Computed values

An In atom (with a share of the trapped electrons; neighbours O at 2.12, 2.14, 2.16 and 2.33 Å; nearest metal In at 2.90 Å; 3.68 Å from the defect) at an O vacancy holding one H (charge -1; as H on metal; the missing O was bonded to 3 In; nearest metals In at 2.0 Å, In at 2.2 Å, In at 2.3 Å, Ga at 3.2 Å and Zn at 3.6 Å) in reduced-density amorphous InGaZnO4 (ρ = 4.75 g cm⁻³) was studied in LAK on r²SCAN geometries (remark: such values missed their lab check, which had only other elements; a learned potential made the glass; it may ionize in a larger cell; metals trap two of the electrons, and in HSE06 such forms are almost never as stable as charge +1), where its indium-115 quadrupolar coupling C_Q equals 121 MHz and its EFG tensor asymmetry equals 0.68.